## (100)-oriented orthorhombic SiS₂ surface
r2SCAN+rVV10 results
surface energy σ: 0.11 J/m2

## (401)-oriented Ag1 K1 Se2 surface (P4/mbm)
r2SCAN+rVV10 results
surface energy σ: 0.38 J/m2

## (101̄)-oriented Ba2 Cd1 Rh1 surface (P2₁/m)
r2SCAN results
surface energy σ: 0.24 J/m2

## Ac2InGe2 (P4/mbm), (210) surface
PBEsol results
surface energy σ: 0.84 J/m2

## Ca3BeO (Pm-3m), (210) surface
r2SCAN results
surface energy σ: 0.84 J/m2

## (331)-oriented Ca6 F1 N1 Sn2 surface (Fm3̄m)
r2SCAN results
remark: may be polar
surface energy σ: 0.90 J/m2

## (202̄1)-oriented Al3 Co1 surface (P6₃/mmc), spin polarisation off
r2SCAN results
surface energy σ: 1.66 J/m2

## (410)-oriented C3 Cs1 N3 Ru1 surface (Fm3̄m)
r2SCAN+rVV10 results
remark: may be polar
surface energy σ: 0.87 J/m2